Crystal; Symmetry; Method; Result
hexagonal AlMg6Zn; P-6m2; DFT-r2SCAN; "unscreened intraband plasma energy 6.14 eV; smallest eigenvalue of the unscreened plasma frequency tensor 5.99 eV; energy of the lowest plasmon mode 11.81 eV; plasmonic quality factor −ε1/ε2 at 633 nm 1.9; percentage of solar radiation absorbed by an opaque slab 14 %; visible light transmittance of a 10 nm film 17 %"
orthorhombic LaPtZn; Pnma; DFT-r2SCAN; "bare plasma frequency ωpl 3.59 eV; root-mean-square Fermi velocity 3.98 ×10⁵ m/s; product of resistivity and mean free path 16.4 ×10⁻¹⁶ Ω m²; ωp,min 2.48 eV; largest principal plasma frequency 4.44 eV; resistivity scaling figure of merit ρλ for the best axis 10.9 ×10⁻¹⁶ Ω m²"